Computed values

(101) surface of α-cristobalite SiO2 with 4.9 Q³ silanols/nm², loss peak (mostly the O-H stretch of weakly hydrogen-bonded OH bonded to Si; the higher in wavenumber of 2 such) in the infrared difference spectrum (after less before, reacting groups only, field normal to the surface, 20 cm-1 line width) of the step O-H* + Si(nPr)(OMe)3 → O-Si(nPr)(OMe)2* + MeOH, cell covering 1.6 square nanometres
functional: r2SCAN+rVV10
remark: not checked against measurements; the product may have lower forms
infrared intensity lost (per cell, as that of one line of the same height): 11 km/mol

bare (111)-oriented Ir, loss peak (mostly the antisymmetric deformation of CH3 bonded to C) in the infrared difference spectrum (after less before, reacting groups only, field normal to the surface, 20 cm-1 line width) of the step Et* + H* → C2H6 (earlier: C2H6 dissociates at a bond to H), cell covering 1.0 square nanometres
functional: r2SCAN+rVV10
remark: not checked against measurements; the product may have lower forms
infrared intensity lost (per cell, as that of one line of the same height): 2.6 km/mol

H-covered Si(001)-2×1, loss peak (mostly the Si-H stretch of SiH2 bonded to two Si; the lower in wavenumber of 2 such) in the infrared difference spectrum (after less before, reacting groups only, field normal to the surface, 20 cm-1 line width) of the step H* + H* → H2(g) (with both atoms from the first of two neighbouring top atoms that aren't dimerised (SiH-H and GeH-H); each site atom also has an outer H), 2.4 nm² cell
functional: r2SCAN+rVV10
remark: not checked against measurements; the product may have lower forms
infrared intensity lost (per cell, as that of one line of the same height): 4.3 km/mol

H-covered Ge(001)-2×1, with its top layer of Si, loss peak (mostly the Si-H stretch of SiH2 bonded to two Ge; the lower in wavenumber of 2 such) in the infrared difference spectrum (after less before, reacting groups only, field normal to the surface, 20 cm-1 line width) of the step H* + H* → H2(g) (with both atoms from the first of two neighbouring top atoms that aren't dimerised (SiH-H and SiH-H); each site atom also has an outer H), cell covering 2.6 square nanometres
functional: r2SCAN+rVV10
remark: not checked against measurements; the product may have lower forms
infrared intensity lost (per cell, as that of one line of the same height): 8.8 km/mol

hydroxylated alpha-Al2O3 (0001) carrying 15.3 × 10¹⁴ bridging OH/cm², loss peak (mostly the umbrella of CH3 bonded to Si) in the infrared difference spectrum (after less before, reacting groups only, field normal to the surface, 20 cm-1 line width) of the step O-SiMe3* + Al2Me6 → O-Al2Me5* + SiMe4 (earlier: SiMe3(NMe2) binds at O-H and loses NMe2 as HNMe2), cell covering 1.4 square nanometres
functional: r2SCAN+rVV10
remark: not checked against measurements; the product may have lower forms
infrared intensity lost (per cell, as that of one line of the same height): 27 km/mol

β-Si3N4(0001) covered with NH2 (6.0 nm⁻²) and NH (6.0 nm⁻²), loss peak (mostly the symmetric C-H stretch of CH3 bonded to N) in the infrared difference spectrum (after less before, reacting groups only, field normal to the surface, 20 cm-1 line width) of the step N-Hf(NH2)(NEtMe)2* + NH3 → N-Hf(NH2)2(NEtMe)* + HNEtMe (earlier: Hf(NEtMe)4 binds at N-H and loses NEtMe as HNEtMe, then NH3 replaces the grafted group's NEtMe with NH2, releasing HNEtMe), cell covering 1.5 square nanometres
functional: r2SCAN+rVV10
remark: not checked against measurements; the product may have lower forms
infrared intensity lost (per cell, as that of one line of the same height): 100 km/mol